Simulation summary

compound & symmetry & functional & absorption of a small sphere in water (400 to 700 nm) [μm²/μm³] & absorption of a small sphere in water (700 to 1350 nm) [μm²/μm³] \\
\hline
tetragonal Hf4IrBi2 & No. 140 & r²SCAN & 13 & 4.8 \\